With PBEsol, we obtain for the band of the bend of SiH bonded to three Si (4 modes per cell) at the reacting site before the step BH3(g) + H* → BH2* + H2(g) (at a surface Si atom) on H/Si(001)-(2×1) (2.4 nm² cell) an intensity-weighted average harmonic wavenumber of 590 cm⁻¹.

With r2SCAN+rVV10, we obtain for the band of the bend of OH bonded to Si (mixed with the motion of the slab's own bonds; Si-O stretch of OH bonded to Si; the higher in wavenumber of 2 such; 3 modes per cell) at the reacting site before the step O-H* + HfCl4 → O-HfCl3* + HCl on α-cristobalite SiO2(101) with 4.9 single silanols per nm² (1.6 nm² cell) (remark: such values missed their lab check in r2SCAN+rVV10) an intensity-weighted average harmonic wavenumber of 981 cm⁻¹ and a harmonic frequency with H replaced by D of 770 cm⁻¹.